DFT results

compound  space group  functional  result
Ba1 Hf4 O24 P6  R-3  r2SCAN with spin–orbit coupling  valence-band spin splitting 0.00 meV; linear-in-k valence-band spin-splitting parameter 0.00 eV Å; CB spin splitting 0.00 meV; conduction-band spin-splitting coefficient α 0.00 eV Å
Ce2 Rb2 S5  Cmce  r2SCAN with spin–orbit coupling  valence-band spin splitting 0.00 meV; linear-in-k valence-band spin-splitting parameter 0.00 eV Å; CB spin splitting 0.00 meV; conduction-band spin-splitting coefficient α 0.00 eV Å
O4 Sb1 Sc1  Cmmm  r2SCAN with spin–orbit coupling  valence-band spin splitting 0.00 meV; linear-in-k valence-band spin-splitting parameter 0.00 eV Å; CB spin splitting 0.00 meV; conduction-band spin-splitting coefficient α 0.00 eV Å
monoclinic thallium gallium diselenide  C2/c  r2SCAN with spin–orbit coupling  valence-band spin splitting 0.00 meV; linear-in-k valence-band spin-splitting parameter 0.00 eV Å; CB spin splitting 0.00 meV; conduction-band spin-splitting coefficient α 0.00 eV Å
Ag2 Cs1 F6 Ga1  R-3  r2SCAN with spin–orbit coupling  valence-band spin splitting 0.00 meV; linear-in-k valence-band spin-splitting parameter 0.00 eV Å; CB spin splitting 0.00 meV; conduction-band spin-splitting coefficient α 0.00 eV Å
Ag2 Hg1 S1 Se3 Sn1  Cm  r2SCAN with spin–orbit coupling  valence-band spin splitting 51 meV; linear-in-k valence-band spin-splitting parameter 1.8 eV Å; CB spin splitting 13 meV; conduction-band spin-splitting coefficient α 1.2 eV Å
BaCd(SeO4)2  R-3  r2SCAN with spin–orbit coupling  valence-band spin splitting 0.00 meV; linear-in-k valence-band spin-splitting parameter 0.00 eV Å; CB spin splitting 0.00 meV; conduction-band spin-splitting coefficient α 0.00 eV Å
Br4 Sr1 Zn1  I4_1/a  r2SCAN with spin–orbit coupling  valence-band spin splitting 0.00 meV; linear-in-k valence-band spin-splitting parameter 0.00 eV Å; CB spin splitting 0.00 meV; conduction-band spin-splitting coefficient α 0.00 eV Å
C6H4AgN5  P-1  r2SCAN with spin–orbit coupling  valence-band spin splitting 0.00 meV; linear-in-k valence-band spin-splitting parameter 0.00 eV Å; CB spin splitting 0.00 meV; conduction-band spin-splitting coefficient α 0.00 eV Å
Nb1 O6 Sn1 Ta1  P-31c  r2SCAN with spin–orbit coupling  valence-band spin splitting 0.00 meV; linear-in-k valence-band spin-splitting parameter 0.00 eV Å; CB spin splitting 0.00 meV; conduction-band spin-splitting coefficient α 0.00 eV Å
Fr6 Ni1 O8 Si2  P-1  r2SCAN with spin–orbit coupling  valence-band spin splitting 0.00 meV; linear-in-k valence-band spin-splitting parameter 0.00 eV Å; CB spin splitting 0.00 meV; conduction-band spin-splitting coefficient α 0.00 eV Å
S7 Y2 Zr2  Imm2  r2SCAN with spin–orbit coupling  valence-band spin splitting 0.00 meV; linear-in-k valence-band spin-splitting parameter 0.07 eV Å; CB spin splitting 0.00 meV
Cs1 Li1 S3 Zr1  Cmcm  r2SCAN with spin–orbit coupling  valence-band spin splitting 0.00 meV; linear-in-k valence-band spin-splitting parameter 0.00 eV Å; CB spin splitting 0.00 meV; conduction-band spin-splitting coefficient α 0.00 eV Å
KF·4H2O  P2_1/c  r2SCAN with spin–orbit coupling  valence-band spin splitting 0.00 meV; linear-in-k valence-band spin-splitting parameter 0.00 eV Å; CB spin splitting 0.00 meV; conduction-band spin-splitting coefficient α 0.00 eV Å
C4H7ON  P-1  r2SCAN with spin–orbit coupling  valence-band spin splitting 0.00 meV; linear-in-k valence-band spin-splitting parameter 0.00 eV Å; CB spin splitting 0.00 meV; conduction-band spin-splitting coefficient α 0.00 eV Å
TeSeO4  Pmmn  r2SCAN with spin–orbit coupling  valence-band spin splitting 0.00 meV; linear-in-k valence-band spin-splitting parameter 0.00 eV Å; CB spin splitting 0.00 meV; conduction-band spin-splitting coefficient α 0.00 eV Å
NaCuZn2Cl6  C2/c  r2SCAN with spin–orbit coupling  valence-band spin splitting 0.00 meV; linear-in-k valence-band spin-splitting parameter 0.00 eV Å; CB spin splitting 0.00 meV; conduction-band spin-splitting coefficient α 0.00 eV Å
NaC3O3N3H3Cl  P63/mmc  r2SCAN with spin–orbit coupling  valence-band spin splitting 0.00 meV; linear-in-k valence-band spin-splitting parameter 0.00 eV Å; CB spin splitting 0.00 meV; conduction-band spin-splitting coefficient α 0.00 eV Å
Ga2 I3 In1  I4/mmm  r2SCAN with spin–orbit coupling  valence-band spin splitting 0.00 meV; linear-in-k valence-band spin-splitting parameter 0.00 eV Å; CB spin splitting 0.00 meV; conduction-band spin-splitting coefficient α 0.00 eV Å
K2AuH3  C2/c  r2SCAN with spin–orbit coupling  valence-band spin splitting 0.00 meV; linear-in-k valence-band spin-splitting parameter 0.00 eV Å; CB spin splitting 0.00 meV; conduction-band spin-splitting coefficient α 0.00 eV Å
Rb2 S6 Sc2 Sn1  C2/m  r2SCAN with spin–orbit coupling  valence-band spin splitting 0.00 meV; linear-in-k valence-band spin-splitting parameter 0.00 eV Å; CB spin splitting 0.00 meV; conduction-band spin-splitting coefficient α 0.00 eV Å
BaSrAuN  Cmcm  r2SCAN with spin–orbit coupling  valence-band spin splitting 0.00 meV; linear-in-k valence-band spin-splitting parameter 0.00 eV Å; CB spin splitting 0.00 meV; conduction-band spin-splitting coefficient α 0.00 eV Å
I1 Na1 O6 Pt1  P-31c  r2SCAN with spin–orbit coupling  valence-band spin splitting 0.00 meV; linear-in-k valence-band spin-splitting parameter 0.00 eV Å; CB spin splitting 0.00 meV; conduction-band spin-splitting coefficient α 0.00 eV Å
C6 Cs3 N6 Na1 Re6 S8  Pmna  r2SCAN with spin–orbit coupling  valence-band spin splitting 0.00 meV; linear-in-k valence-band spin-splitting parameter 0.00 eV Å; CB spin splitting 0.00 meV; conduction-band spin-splitting coefficient α 0.00 eV Å